We ran HSE06 on r²SCAN geometries on an O atom (bonded to 1 In, 1 Ga and 1 Zn; 2.96 Å from the defect) at an O vacancy (charge +2; the missing O was bonded to 3 In; nearest metals In at 2.0 Å, In at 2.3 Å, In at 2.4 Å, Ga at 3.1 Å and Ga at 3.4 Å) in a-InGaZnO (In:Ga:Zn = 3:2:1) (remark: such values missed their lab check; a learned potential made the glass) and found that its NQCC C_Q for ¹⁷O is 5.47 MHz.

We ran HSE06 on r²SCAN geometries on an O atom (bonded to 3 Ga at 1.85 to 1.96 Å) in a-InGaZnO (In:Ga:Zn = 2:3:1) (quenched sample no. 3, free of defects) (remark: such values missed their lab check; a learned potential made the glass) and found that its NQCC C_Q for ¹⁷O is 6.71 MHz.

We ran r²SCAN on an O atom (bonded to 2 In and 2 Zn; 3.25 Å from the defect) at an O vacancy (charge +2; the missing O was bonded to 2 In and 2 Zn; nearest metals Zn at 2.3 Å, In at 2.4 Å, In at 2.4 Å, Zn at 2.7 Å and In at 3.8 Å) in amorphous indium-zinc oxide (5:1 In:Zn) (remark: such values missed their lab check; a learned potential made the glass) and found that its NQCC C_Q for ¹⁷O is 1.34 MHz and its EFG asymmetry parameter η is 0.71.

When an O atom (neighbours Ga at 1.85 Å (which has 4 O), Ga at 1.90 Å (5 O), In at 2.11 Å (5 O); 2.6 Å from the defect) at an O vacancy (charge +2; the missing O was bonded to 3 Ga; nearest metals Ga at 1.8 Å, Ga at 2.1 Å, Ga at 2.8 Å, In at 3.1 Å and Ga at 3.5 Å) in amorphous In-Ga oxide (In:Ga = 1:2) is calculated with r²SCAN (remark: such values missed their lab check; a learned potential made the glass), the NQCC C_Q for ¹⁷O is 5.80 MHz and the EFG asymmetry parameter η is 0.15.

We ran LAK on r²SCAN geometries on an O atom (bonded to 4 In; 3.06 Å from the defect) at an O vacancy (charge +2; the missing O was bonded to 3 In; nearest metals In at 2.3 Å, In at 2.3 Å, In at 2.6 Å, In at 3.0 Å and In at 3.5 Å) in amorphous In2O3 (remark: such values missed their lab check; a learned potential made the glass; includes a lasting rearrangement of the glass) and found that its NQCC C_Q for ¹⁷O is 1.85 MHz.

We ran LAK on r²SCAN geometries on an O atom (bonded to 3 Ga; 4.00 Å from the defect) at interstitial H (charge -1; as a hydroxyl; nearest metals Ga at 2.4 Å, Ga at 2.4 Å, Ga at 2.7 Å, Zn at 2.8 Å and Ga at 3.1 Å) in amorphous gallium-zinc oxide (2:1 Ga:Zn) (remark: such values missed their lab check; a learned potential made the glass; metals trap two of the electrons; includes a lasting rearrangement of the glass) and found that its NQCC C_Q for ¹⁷O is 5.54 MHz.

We ran HSE06 on r²SCAN geometries on an O atom (bonded to 3 Ga at 1.82 to 1.99 Å) in amorphous Ga-Zn oxide (Ga:Zn = 5:1) (defect-free, quenched sample 4) (remark: such values missed their lab check; a learned potential made the glass) and found that its NQCC C_Q for ¹⁷O is 5.15 MHz.

When an O atom (bonded to 1 In, 1 Ga and 1 Zn; to 2 In, 1 Ga and 1 Zn without the defect; 3.19 Å from the defect) at an O vacancy (charge +2; the missing O was bonded to 2 In and 1 Zn; nearest metals In at 2.2 Å, In at 2.3 Å, Zn at 2.5 Å, Zn at 2.9 Å and Ga at 3.5 Å) in amorphous In-Ga-Zn oxide (In:Ga:Zn = 2:1:2) is calculated with LAK on r²SCAN geometries (remark: such values missed their lab check; a learned potential made the glass), the NQCC C_Q for ¹⁷O is 4.16 MHz.

When an O atom (bonded to 2 In and 1 Ga; to 1 In, 1 Ga and 1 Zn without the defect; 1.93 Å from the defect) at an O vacancy (charge +2; the missing O was bonded to 1 In and 2 Ga; nearest metals In at 1.8 Å, Ga at 2.2 Å, Ga at 2.5 Å, In at 3.2 Å and Ga at 3.5 Å) in a-InGaZnO (In:Ga:Zn = 1:4:1) is calculated with r²SCAN (remark: such values missed their lab check; a learned potential made the glass; includes a lasting rearrangement of the glass), the NQCC C_Q for ¹⁷O is 6.95 MHz and the EFG asymmetry parameter η is 0.17.

We ran HSE06 on r²SCAN geometries on an O atom (bonded to 1 In and 2 Ga; 3.93 Å from the defect) at interstitial H (charge -1; as a hydroxyl; nearest metals Ga at 2.3 Å, Ga at 2.5 Å, In at 2.6 Å, Ga at 2.6 Å and In at 2.9 Å) in amorphous indium-gallium oxide (1:1 In:Ga) (remark: such values missed their lab check; a learned potential made the glass; metals trap two of the electrons, and in HSE06 such forms are almost never as stable as charge +1; includes a lasting rearrangement of the glass) and found that its NQCC C_Q for ¹⁷O is 5.78 MHz.

When an O atom (bonded to 1 In and 2 Ga; 2.96 Å from the defect) at interstitial H (charge -1; as a hydroxyl; nearest metals Ga at 2.3 Å, Ga at 2.8 Å, Ga at 2.8 Å, Ga at 2.8 Å and Ga at 3.2 Å) in amorphous indium-gallium oxide (1:5 In:Ga) is calculated with LAK on r²SCAN geometries (remark: such values missed their lab check; a learned potential made the glass; the structure isn't a minimum in HSE06; metals trap two of the electrons, and in HSE06 such forms are almost never as stable as charge +1), the NQCC C_Q for ¹⁷O is 4.93 MHz.

When an O atom (bonded to 2 In and 2 Zn; 2.52 Å from the defect) at an O vacancy holding one H (charge +1; as H on metal; the missing O was bonded to 4 In; nearest metals In at 2.1 Å, In at 2.2 Å, In at 2.4 Å, In at 2.7 Å and Zn at 3.0 Å) in a-InGaZnO (In:Ga:Zn = 2:1:3) is calculated with r²SCAN (remark: such values missed their lab check; a learned potential made the glass), the NQCC C_Q for ¹⁷O is -1.71 MHz and the EFG asymmetry parameter η is 0.80.